Calculated properties

| Crystal | Symmetry | Theory | Enthalpy of formation [eV per atom] |
|---|---|---|---|
| Li2In2GeS6 | Cc | vdW-DF-cx | -0.80 |